The reaction O-H* + SiH4 → O-SiH3* + H2 (first ligand exchange) on α-cristobalite SiO$_{2}$(101) with 4.9 single Si-OH groups per nm² (1.63 nm² cell) was studied in transition-state theory on ωB97M-V//r²SCAN+rVV10 with a CCSD(T) cluster correction (remark: r2SCAN+rVV10 missed its lab check on barriers), where its log10 of the rate of crossing the barrier in s⁻¹ (from the gas at 1 Torr, per free site, 100 °C) equals -18.7, its log10 of the rate of crossing the barrier in s⁻¹ (from the gas at 1 Torr, per free site, 200 °C) equals -14.2, its log10 of the rate of crossing the barrier in s⁻¹ (from the gas at 1 Torr, per free site, 300 °C) equals -11.3, its log10 of the rate of crossing the barrier in s⁻¹ (from the gas at 1 Torr, per free site, 400 °C) equals -9.3, its log10 of the rate constant of crossing the barrier in s⁻¹ (from the adsorbed state, 100 °C) equals -12.4 and its log10 of the rate constant of crossing the barrier in s⁻¹ (from the adsorbed state, 200 °C) equals -7.5.
The reaction SiH4(g) → SiH3* + H* (dissociative adsorption) at two top atoms that surface each other across a trough (bare Si and bare Si) on otherwise H-passivated Si(110) surface (1.25 nm² cell) was studied in transition-state theory on rev-vdW-DF2//r²SCAN+rVV10 (remark: r2SCAN+rVV10 missed its lab check on barriers; a barrierless path may exist), where its log10 of the rate of crossing the barrier in s⁻¹ (from the gas at 1 Torr, per free site, 400 °C) equals 4.4, its log10 of the rate of crossing the barrier in s⁻¹ (from the gas at 1 Torr, per free site, 600 °C) equals 4.3, its log10 of the rate of crossing the barrier in s⁻¹ (from the gas at 1 Torr, per free site, 800 °C) equals 4.3 and its log10 of the rate of crossing the barrier in s⁻¹ (from the gas at 1 Torr, per free site, 1000 °C) equals 4.3.